DFT results

## 4H-SiC, C_Si–Sc_Si, 4H polytype, charge -1, on the Si site with 4 C at 1.88 to 1.89 Å, atom: Sc with 4 C at 2.10 to 2.15 Å, part of the defect
r2SCAN meta-GGA results
Sc Bader charge q (ground state): 1.70 e